In-Ga-Zn oxide (amorphous, 2:1:3 metal atomic ratio), O atom (bonded to 2 In and 2 Zn; 2.85 Å from the defect) at interstitial H (charge +1; as a hydroxyl; nearest metals In at 2.3 Å, Zn at 2.5 Å, In at 2.6 Å, Zn at 3.0 Å and In at 3.1 Å) | LAK on r²SCAN geometries (remark: such values missed their lab check; a learned potential made the glass) | quadrupole coupling C_Q of ¹⁷O: -2.23 MHz
BO* → B* + O* on Al-terminated Al<sub>3</sub>Ti(110) | optB88-vdW//rev-vdW-DF2 (remark: the same calculation in rev-vdW-DF2 missed its lab check) | activation barrier from the adsorbed reactant: 1.19 eV
Mo(CO)5 adsorbed on Si-terminated Mo3Si(110) | rev-vdW-DF2 (remark: a bond is so stretched that an adsorbate may be little more than its pieces) | shortest bond from adsorbate Mo to surface Si: 2.66 Å | shortest bond from adsorbate Mo to surface Mo: 2.81 Å | shortest bond from adsorbate C to surface Si: 2.06 Å | shortest bond from adsorbate C to surface Mo: 2.04 Å | shortest bond from adsorbate O to surface Mo: 2.13 Å | longest Mo-C bond length within the adsorbate: 2.14 Å
alpha-quartz SiO2 [P3221], Cd on Si's site, net spin 1 μB at charge +1 and 0 μB at charge 0 | HSE06 (remark: it has rearranged away from the named sites; the same atoms are lower as another defect; such values missed their lab check) | emission width at 0 K (electron capture at charge +1): 0.61 eV
isolated neutral Li–Y atom pair, lowest-energy state found, separate α and β spatial orbitals | scalar-relativistic r²SCAN | net number of unpaired spins (0.35 Å apart): 4 | net number of unpaired spins (0.4 Å apart): 4 | net number of unpaired spins (0.45 Å apart): 2 | net number of unpaired spins (0.5 Å apart): 2 | net number of unpaired spins (0.6 Å apart): 2 | net number of unpaired spins (0.7 Å apart): 2
gas-phase reaction NbCl<sub>5</sub> + CH<sub>3</sub>OH → Nb(CH<sub>3</sub>O)Cl<sub>4</sub> + HCl | transition-state theory with Eckart tunneling on ωB97M-V//ωB97X-D3(BJ) (remark: this method missed its lab check on rates) | log10 of the rate constant in cm³ molecule⁻¹ s⁻¹ (100 °C, high-pressure limit): -13.5 | log10 of the rate constant in cm³ molecule⁻¹ s⁻¹ (200 °C, high-pressure limit): -13.6 | log10 of the rate constant in cm³ molecule⁻¹ s⁻¹ (300 °C, high-pressure limit): -13.6 | log10 of the rate constant in cm³ molecule⁻¹ s⁻¹ (400 °C, high-pressure limit): -13.5
an isolated pair of neutral Ga and Ir atoms, lowest electronic state found, relative to the separate atoms | scalar-relativistic MP2 (remark: not checked against measurements; lacks spin-orbit coupling, which matters here) | interaction energy (1.6 Å apart): 7.083 eV | interaction energy (1.8 Å apart): -0.074 eV | interaction energy (2 Å apart): -2.784 eV
the reaction SiI2N(C(CH3)(NCH(CH3)2))(CH(CH3)2)* → iPr-amd* + SiI2* on Si-terminated NiSi2(111), iPr-amd: N,N'-diisopropylacetamidinate | optB88-vdW//rev-vdW-DF2 (remark: the same calculation in rev-vdW-DF2 missed its lab check; a reactant or product has no intact minimum; further bonds break past the saddle) | activation barrier from the adsorbed reactant: 0.72 eV